DFT results

According to rev-vdW-DF2//r2SCAN+rVV10, (benzene)(1,3-cyclohexadiene)ruthenium adsorbed on a full inhibitor layer of bis(dimethylamino)dimethylsilane (bound by SiMe2(NMe2)2 → SiC4H12N* + C2H6N*; 1.1 per nm²), less one molecule per cell, on pristine TiN(100) (1.78 nm² cell) (remark: not checked against measurements) has a molecular adsorption energy (negative if bound) of -0.79 eV.
According to LAK on r2SCAN geometries, an O atom (bonded to 1 In and 2 Ga at 1.86 to 2.13 Å) in melt-quenched amorphous InGaZnO₄ (quench rate 3 K/ps) (defect-free, quenched sample 7) (remark: such values missed their lab check; a learned potential made the glass) has a ¹⁷O quadrupolar coupling constant C_Q of 5.46 MHz.
At the r2SCAN+rVV10 level, the reaction O-H* + Sn(NMe2)4 → O-Sn(NMe2)3* + HNMe2 (first ligand exchange) on hydroxylated m-HfO₂(001) with 7.6 bridging OH groups per nm² (1.06 nm² cell) (remark: crowded by its periodic images) shows a d(H–N) at the TS (bond formed) of 1.40 Å, a d(Sn–O) at the TS (bond formed) of 2.18 Å, a d(O–H) at the TS (bond cleaved) of 1.13 Å, a d(Sn–N) at the TS (bond cleaved) of 2.13 Å and a lower bound on the size of the imaginary frequency along the reaction coordinate at the TS of 178 cm^-1.
At the ωB97M-V//ωB97X-D3(BJ) level, gaseous InH2(NHtBu) (name: (tert-butylamido)dihydridoindium) (remark: not checked against measurements) shows a vertical IE of 8.21 eV, an adiabatic ionization energy (AIE) of 7.65 eV, an EA_adiab of 0.39 eV and an anion VDE of 1.16 eV.
At the r2SCAN-D4//ωB97X-D3(BJ) level, the gas-phase reaction e + V(OH) → V⁺ + OH + 2e (remark: not checked against measurements) shows a thermochemical reaction threshold ΔE(0 K) of 11.34 eV.
According to DFT (r2SCAN), the N_O defect in a-In-Ga-Zn-O with a cation ratio of In:Ga:Zn = 5:1:3 (at an O site originally bonded to Ga at 1.79 Å, Zn at 1.88 Å, In at 2.10 Å) (remark: a learned potential made the glass; not checked against measurements, and a related check on crystals missed; one site in one model) has a transition level (+1/-1) above Ev of 1.16 eV.
According to DFT (r2SCAN), Mo self-diffusion along the coincidence interface of Mo(110) with Si-terminated 3C-SiC(111) (matched at 6:5 surface cells, rotated by 19.5°, SiC strained by 2.3% and 0.2%) (remark: this method missed its lab check; an idealized interface) has a molybdenum vacancy migration barrier in the [1̄11] direction of 1.57 eV, a molybdenum vacancy migration barrier in the [11̄2] direction of 1.99 eV, an Em(Mo_i) along [1̄11], self-interstitial of 0.42 eV and an Em(Mo_i) along [11̄2], self-interstitial of 0.57 eV.
At the LAK on r2SCAN geometries level, Si₃Ge (P-4m2) at a substitutional C doping level of 1.5×10²¹/cm³ (12.5% of Ge positions) (ordered alloy, periodic array of neutral dopants, at the undoped r2SCAN lattice, no spin-orbit coupling) (remark: not checked against measurements) shows an energy shift of the top of the valence band on doping, with the cores of the host atoms lined up of -0.022 eV, a band-unfolding weight of the VBM state of 91 %, a C contribution to the valence band maximum of 2.3 %, a CBM shift upon doping, with host-core alignment of -0.028 eV, a remaining spectral weight at the bottom of the conduction band of 90 % and a C share of the CB edge of 5.5 %.
At the DFT (r2SCAN) level, an In atom (bonded to 5 O; 3.96 Å from the defect) at an O vacancy holding one H (charge +1; as H on metal; the missing O was bonded to 2 In and 1 Ga; nearest metals Ga at 1.6 Å, In at 2.2 Å, In at 2.6 Å, In at 3.2 Å and In at 3.6 Å) in amorphous multicomponent oxide with In, Ga and Zn cations in a mole ratio of 3:1:1 (remark: not checked against measurements; a learned potential made the glass; without the cell's charged background, about 0.2 eV higher per unit of positive charge; with the core hole its sign may differ) shows an In 1s binding energy shift without final-state effects, relative to the In average in the defect-free film of 0.06 eV and an initial-state In 1s core-level shift (CLS) from the same atom's binding energy in the pristine structure of 0.24 eV.
At the HSE06 ΔSCF on r2SCAN+rVV10 geometries level, an Al atom (bonded to 4 C; one of 2 alike) of gaseous trimethylaluminium dimer (Al2Me6) (isolated molecule) (remark: its lab check passed, but lacked some of these elements; its calibration, in a metal, may not carry over) shows an Al 2p3/2 core ionization energy (vacuum-level reference, calibrated using one measured peak) of 78.91 eV.
At the vdW-DF2 level, HNEtMe adsorbed on bare NiSi(010), in the setting Pnma, whose b is the shortest axis (coverage 0.89 per nm², intact) (remark: the thin slab distorts; the surface is metastable, as it has a lower form) shows a minimum N-Si distance between adsorbate N and surface Si of 2.07 Å.
According to CCSD(T)//ωB97X-D3(BJ), the gas-phase electron-impact dissociative ionization RuO(OH) + e⁻ → O⁺ + Ru(OH) + 2e⁻ (remark: not checked against measurements; some of this molecule's thresholds have a large triples correction; a ground state's spin is unsure) has a thermochemical reaction threshold ΔE(0 K) of 19.05 eV.